Simulation summary

InGaZnO$_4$ with an amorphous structure, O atom (bonded to 1 In and 2 Ga; 1.79 Å from the defect) at interstitial H (charge +1; as a hydroxyl; nearest metals In at 2.4 Å, Zn at 2.5 Å, Zn at 2.6 Å, In at 2.6 Å and Ga at 2.7 Å) by r2SCAN (remark: such values missed their lab check; a learned potential made the glass) -> oxygen-17 quadrupolar coupling C_Q 5.56 MHz, quadrupolar asymmetry parameter η$_Q$ 0.22